{"formula": "BaBi2S6", "sg": "C2/m", "xc": "HSE12", "theoretical electronic band gap [eV]": 1.18}
{"formula": "Ba2YOsO6", "sg": "Fm-3m", "xc": "HSE06", "remark": "not the ground state", "theoretical electronic band gap [eV]": 1.83}
{"formula": "Au4GaSnSb2 (100)", "sg": "I4/mmm", "case": "5.6 Å film", "xc": "HSE06", "theoretical electronic band gap [eV]": 0.00}
{"formula": "Ba2Si (010)", "sg": "Pnma", "case": "10.5 Å film", "xc": "PBEsol", "theoretical electronic band gap [eV]": 0.16}
{"formula": "ZrFe4SiGe", "sg": "Cmmm", "xc": "rVV10", "theoretical electronic band gap [eV]": 0.00}
{"formula": "Ir3Si (101)", "sg": "I4/mcm", "case": "6.6 Å film", "xc": "HSE06", "theoretical electronic band gap [eV]": 0.00}
{"formula": "Ni2Si", "sg": "P4/nmm", "case": "(100) surface, 15.3 Å film", "xc": "HSE03", "theoretical electronic band gap [eV]": 0.00, "measured": "bulk Ni2Si (Pnma): band gap = 0 eV (metallic, no gap)"}
{"formula": "Sr2CaBN3", "sg": "P4/mmm", "case": "(110) surface, 5.2 Å film", "xc": "HSE06", "theoretical electronic band gap [eV]": 1.82}